Computed values

Ba3MgO4 [Pm-3m] by r²SCAN+D4 => ΔHf -2.50 eV atom⁻¹
W4SeS3Te4 [Cm] by HSE06+D3(BJ) => ΔHf -0.49 eV atom⁻¹
CuAlSe2 [P42/m] by PET-MAD-S 1.6 (machine-learned potential) => ΔHf -0.63 eV atom⁻¹
Cd2Al2Se5 [P-3m1] by rVV10 => ΔHf -0.65 eV atom⁻¹
CdZn4S3Te2 [R3m] by HSE06 hybrid DFT => ΔHf -0.74 eV atom⁻¹
CdPb3Te4 [Pmm2] by HSE06 hybrid DFT => ΔHf -0.44 eV atom⁻¹
WAg2Cu [P4/mmm] by SG4 => ΔHf 0.41 eV atom⁻¹
HfTaAsP [P63mc] by HSE06 hybrid DFT (remark: doubtful: it includes the strain energy of another functional's geometry) => ΔHf -0.99 eV atom⁻¹